Calculated properties

- Ge4 Si3 Zr1 (P3m1): DFT-PBEsol energy of formation 0.16 eV/atom
- Ba3 Sn2 (P43212): DFT-r2SCAN (remark: doubtful: it includes the strain energy of another functional's geometry) energy of formation -0.76 eV/atom
- 211 MAX phase Zr2AlC: DFT (LDA) energy of formation -0.72 eV/atom
- MnBi2Te4 (R-3m): rev-vdW-DF2 energy of formation -0.15 eV/atom
- Na1 S3 Se1 Te1 Y3 (P-6): PET-OMAD-S (machine-learned potential) energy of formation -1.35 eV/atom
- ordered Si0.5Sn0.5 (P63mc), P63mc starting geometry (form 1): DFT-PBEsol energy of formation 0.15 eV/atom
- In6AlP3Sb4 (R3m): DFT-PBEsol energy of formation -0.09 eV/atom
- O5 Sn1 W1 (Pmm2): DFT-PBEsol energy of formation -1.80 eV/atom
- CuAu-ordered AlGaN2 (P-4m2): DFT (LDA) energy of formation -1.45 eV/atom
- C2 Sn2 Sr3 Zr3 (P-4m2): PBE+rVV10L (remark: doubtful: it includes the strain energy of another functional's geometry) energy of formation -0.20 eV/atom
- Mg1 O7 Zn6 (R3m): MACE-MPA-0 (machine-learned potential) energy of formation -1.74 eV/atom
- Hf1 Si8 Ti2 Zr1 (C222): LAK (remark: doubtful: it includes the strain energy of another functional's geometry) energy of formation -0.35 eV/atom